First-principles data

Compound & Space group & Case & Method & Result \\
\hline
CsHgN$_{3}$O$_{6}$ & R3 & -4.5% biaxial strain in the (0001) plane, other dimensions held & HSE06 & nearest-neighbor distance averaged over all atoms 1.515 Å; shortest Cs–neighbor distance in the first coordination shell 3.065 Å; maximum first-shell bond length around cesium 3.240 Å \\
BaCaZn2Bi4 & Imma & on the lattice of BaCaCd2Bi4 & PBEsol & nearest-neighbor distance averaged over all atoms 3.099 Å; ⟨d⟩ from the Zn site to its 12 NNs 3.274 Å \\
Ag2ZnSiSSe3 & Cm & on the lattice of Ag2CdSiSSe3 & PBEsol & nearest-neighbor distance averaged over all atoms 2.356 Å; ⟨d⟩ from the Zn site to its 4 NNs 2.531 Å \\
Hf$_{4}$Mn & Ibam & +1% biaxial strain in the (001) plane, other dimensions held & PBEsol & nearest-neighbor distance averaged over all atoms 2.649 Å; shortest Hf–neighbor distance in the first coordination shell 2.569 Å; maximum first-shell bond length around hafnium 3.476 Å \\
Nb$_{2}$MoNi & Fm-3m & on the lattice of Nb2MoRu & PBEsol & nearest-neighbor distance averaged over all atoms 2.739 Å; ⟨d⟩ from the Ni site to its 8 NNs 2.739 Å \\
IrTe$_{6}$Br$_{3}$ & R-3c & on the lattice of IrTe6I3 & r2SCAN+rVV10 & nearest-neighbor distance averaged over all atoms 2.766 Å; ⟨d⟩ from the Br site to its 2 NNs 2.943 Å \\
Fe2IrZn & Cmmm & spins up-up-down & PBEsol & nearest-neighbor distance averaged over all atoms 2.565 Å \\
Al2SiO5 & Pnnm & +5.4% shear strain between [100] and [001] & r²SCAN & nearest-neighbor distance averaged over all atoms 1.697 Å; shortest Si–neighbor distance in the first coordination shell 1.620 Å; maximum first-shell bond length around silicon 1.644 Å \\
Pb$_{2}$Mg$_{5}$S$_{4}$Se$_{3}$ & R3m & on the lattice of Hg2Mg5S4Se3 & r²SCAN & nearest-neighbor distance averaged over all atoms 2.507 Å; ⟨d⟩ from the Pb site to its 4 NNs 2.801 Å \\
K2Li2SrP2 & R-3m & -3% biaxial strain in the (0001) plane, other dimensions held & r²SCAN & nearest-neighbor distance averaged over all atoms 2.815 Å \\
MgHgZnTe$_{3}$ & Imm2 & +5.4% shear strain between [010] and [001] & HSE06 & nearest-neighbor distance averaged over all atoms 2.729 Å; shortest Mg–neighbor distance in the first coordination shell 2.759 Å; maximum first-shell bond length around magnesium 2.807 Å \\
In$_{4}$AlP$_{2}$Sb$_{3}$ & C2 & +1.8% shear strain between [001] and [010] & r²SCAN & nearest-neighbor distance averaged over all atoms 2.568 Å; shortest In–neighbor distance in the first coordination shell 2.571 Å; maximum first-shell bond length around indium 2.827 Å \\
ScCo & Cmcm & on the lattice of YCo & r²SCAN & nearest-neighbor distance averaged over all atoms 2.531 Å; ⟨d⟩ from the Sc site to its 7 NNs 2.940 Å \\
FePd$_{7}$ & Fm-3m & +2.25% biaxial strain in the (110) plane, other dimensions held & PBEsol & nearest-neighbor distance averaged over all atoms 2.724 Å; shortest Fe–neighbor distance in the first coordination shell 2.724 Å; maximum first-shell bond length around iron 2.785 Å \\
SnSi$_{5}$ & P2/c & on the lattice of GeSi5 & r²SCAN & nearest-neighbor distance averaged over all atoms 2.336 Å; ⟨d⟩ from the Sn site to its 4 NNs 2.497 Å \\
UReB3 & P63/mmc & +3.6% biaxial strain in the (0001) plane, other dimensions held & r²SCAN & nearest-neighbor distance averaged over all atoms 2.070 Å; shortest U–neighbor distance in the first coordination shell 2.667 Å; maximum first-shell bond length around uranium 2.745 Å \\